With r²SCAN, we obtain for Au dissolved in nickel monosilicide [Pnma, orthorhombic] (rich limits from the elemental reference phases or the onset of spontaneous vacancy formation, neglecting secondary compound phases) (remark: this method missed its lab check) an activation energy for Si-vacancy-mediated diffusion at equilibrium under Ni-rich conditions, referenced to the most stable site of 2.10 eV and an equilibrium activation energy Q for diffusion via Si vacancies in the Si-rich limit, measured from its lowest-energy site of 3.75 eV.
Calculations on Ni dissolved in titanium disilicide [Fddd, orthorhombic] (rich limits from the elemental reference phases or the onset of spontaneous vacancy formation, neglecting secondary compound phases) with optB86b-vdW on r²SCAN geometries (remark: the same calculation in r2SCAN missed its lab check) yield an activation energy for Si-vacancy-mediated diffusion at equilibrium under Ti-rich conditions, referenced to the most stable site of 2.08 eV and an equilibrium activation energy Q for diffusion via Si vacancies in the Si-rich limit, measured from its lowest-energy site of 3.57 eV.